Calculated properties

## Fe2CoNi (P3m1)
revTPSS results
mean density of states in a window of roughly ±0.2 eV centred on EF: 1.772 states/eV per atom
average Fermi velocity: 2.120 10⁵ m/s

## PtSeTe (P3m1)
optB88-vdW results
density of states at the Fermi level: 0.338 states/eV per atom

## rhombohedral perovskite LaAlO3
DFT (PBE) results
low-frequency dielectric constant: 29
observed: static permittivity 23 (perovskite)

## AuSn (P3m1)
DFT (PBE) results
calculated density: 10.40 g/cm3
average nearest-neighbour interatomic distance: 2.892 angstrom
a-axis lattice constant: 4.279 angstrom
cell parameter along the c axis: 19.06 angstrom
mean distance between the Sn site and its first-shell neighbors: 3.129 angstrom
observed: AuSn (P63/mmc): density 11.833 g/cm³ (287.8 K, specific gravity of alloy at this composition)